DFT results

We ran r²SCAN ΔSCF on an In atom (with a share of the trapped electrons; neighbours O at 2.21, 2.23, 2.29 and 2.42 Å; nearest metal In at 3.22 Å; 1.77 Å from the defect) at an O vacancy (charge 0; the missing O was bonded to 4 In; nearest metals In at 1.8 Å, In at 2.1 Å, In at 2.4 Å, In at 2.6 Å and In at 3.8 Å) in amorphous mixed oxide of indium, gallium and zinc in the atomic proportions 3:1:1 (remark: not checked against measurements; a learned potential made the glass) and found that its XPS chemical shift ΔEb of the In 3d level relative to its mean in the defect-free film is -0.14 eV.

When an In atom (with a share of the trapped electrons; neighbours O at 2.15, 2.16, 2.19 and 2.27 Å; nearest metal Ga at 2.65 Å; 1.77 Å from the defect) at an O vacancy holding one H (charge -1; as H on metal; the missing O was bonded to 1 In and 2 Ga; nearest metals Ga at 1.7 Å, In at 1.8 Å, Ga at 2.2 Å, Ga at 3.2 Å and Ga at 3.3 Å) in indium gallium oxide (amorphous, 1 In per 5 Ga) is calculated with r2SCAN (remark: such values missed their lab check, which had only other elements; a learned potential made the glass; metals trap two of the electrons, and in HSE06 such forms are almost never as stable as charge +1), the C_Q(¹¹⁵In) is 322 MHz and the quadrupolar asymmetry parameter ηQ is 0.69.